Computed values

DFT-PBE gives ZrVN (space group P4/nmm, No. 129) a bulk modulus B of 218 GPa.
DFT-r2SCAN gives Re₂CoB₂ (space group Immm, No. 71) a bulk modulus B of 379 GPa.
DFT-PBE predicts that Ni₂TaGa (space group Fm3̄m, No. 225) has a bulk modulus B of 194 GPa.
DFT-r2SCAN gives cubic NiP2 (space group Pa-3) a bulk modulus B of 157 GPa.